Calculated properties

formula & symmetry & theory & remark & result \\
\hline
ordered CsI$_{0.5}$Br$_{0.5}$ & P4/mmm, no. 123 & PBE & - & ρ$_{calc}$ 4.177 g/cm^3; mean nearest-neighbor separation 3.937 Å; average distance from Br to its 8 nearest neighbors 3.937 Å; average distance from I to its 8 nearest neighbors 3.937 Å \\
BeBrCl & Ima2, no. 46 & r2SCAN+D3(BJ) & - & ρ$_{calc}$ 2.841 g/cm^3; mean nearest-neighbor separation 2.080 Å; cell parameter a 5.358 Å; cell parameter along the b axis 5.409 Å; unit-cell parameter c 10.03 Å; average distance from Cl to its 2 nearest neighbors 2.025 Å \\
ZrSi$_2$GeO$_8$ & P2/m, no. 10 & PBEsol & - & ρ$_{calc}$ 5.107 g/cm^3; mean nearest-neighbor separation 1.832 Å; cell parameter a 4.420 Å; cell parameter along the b axis 2.870 Å; unit-cell parameter c 8.921 Å; β angle of the conventional unit cell 90.76 degrees \\
Ta$_6$NbSbN$_8$O$_8$ & P1, no. 1 & r2SCAN & - & ρ$_{calc}$ 7.872 g/cm^3; mean nearest-neighbor separation 1.941 Å; cell parameter a 6.806 Å; cell parameter along the b axis 7.740 Å; unit-cell parameter c 7.772 Å; average distance from Nb to its 6 nearest neighbors 2.039 Å \\
Li$_3$Ga$_2$AlS$_6$ & C2/m, no. 12 & PBEsol & - & ρ$_{calc}$ 3.290 g/cm^3; mean nearest-neighbor separation 2.469 Å; cell parameter a 6.066 Å; cell parameter along the b axis 10.51 Å; unit-cell parameter c 6.343 Å; β angle of the conventional unit cell 108.6 degrees \\
Rb3NaF4 & Pm-3m & PBEsol & - & ρ$_{calc}$ 3.616 g/cm^3; mean nearest-neighbor separation 2.732 Å; cell parameter a 5.465 Å; average distance from Na to its 6 nearest neighbors 2.732 Å; average distance from Rb to its 6 nearest neighbors 2.732 Å \\
ordered Cu$_3$In$_{1.5}$Ga$_{0.5}$ScO$_6$ & P-31m, no. 162 & PBEsol & - & ρ$_{calc}$ 5.793 g/cm^3; mean nearest-neighbor separation 1.899 Å; cell parameter a 5.578 Å; unit-cell parameter c 11.46 Å; average distance from Ga to its 6 nearest neighbors 2.028 Å; average distance from Sc to its 6 nearest neighbors 2.137 Å \\
ordered K$_{0.75}$Na$_{0.25}$Ta$_{0.5}$Nb$_{0.5}$O$_3$ & P-4m2, no. 115 & PBE & - & ρ$_{calc}$ 5.615 g/cm^3; mean nearest-neighbor separation 2.133 Å; cell parameter a 5.668 Å; unit-cell parameter c 8.099 Å; average distance from K to its 12 nearest neighbors 2.850 Å; average distance from Na to its 12 nearest neighbors 2.827 Å \\
ordered In$_{0.5}$Al$_{0.25}$Ga$_{0.25}$P$_{0.5}$As$_{0.5}$ & Pm, no. 6 & PBEsol & - & ρ$_{calc}$ 4.673 g/cm^3; mean nearest-neighbor separation 2.450 Å; cell parameter a 6.646 Å; cell parameter along the b axis 4.055 Å; unit-cell parameter c 7.096 Å; β angle of the conventional unit cell 90.13 degrees \\
SnSi$_3$GeC$_3$ & Cm, no. 8 & r2SCAN & - & ρ$_{calc}$ 4.551 g/cm^3; mean nearest-neighbor separation 1.989 Å; cell parameter a 11.25 Å; cell parameter along the b axis 3.407 Å; unit-cell parameter c 6.022 Å; β angle of the conventional unit cell 99.71 degrees \\
Ga$_3$Sc$_2$AlP$_3$N$_3$ & Cm, no. 8 & PBEsol & - & ρ$_{calc}$ 4.011 g/cm^3; mean nearest-neighbor separation 2.059 Å; cell parameter a 6.474 Å; cell parameter along the b axis 10.68 Å; unit-cell parameter c 5.523 Å; β angle of the conventional unit cell 92.41 degrees \\
MnNiTiO$_4$ & Imma, no. 74 & PBEsol & not the ground state & ρ$_{calc}$ 5.046 g/cm^3; mean nearest-neighbor separation 1.911 Å; cell parameter a 5.974 Å; cell parameter along the b axis 5.977 Å; unit-cell parameter c 8.313 Å; average distance from Ni to its 6 nearest neighbors 2.071 Å \\